| compound | case | functional | remark | soft-mode share of the ionic permittivity along a | soft-mode share of the ionic permittivity along b | soft-mode share of the ionic permittivity along c |
|---|---|---|---|---|---|---|
| rock-salt MgO with 1 Be for Mg in 16 formula units | (001) film at -1% biaxial strain, space group Cm, pseudocubic axes a ≤ b | DFT (LDA) | the same calculation in r2SCAN+rVV10 missed its lab check; r2SCAN+rVV10 missed a lab check of how strain shifts anatase's soft mode | 0.15 | 0.15 | 0.35 |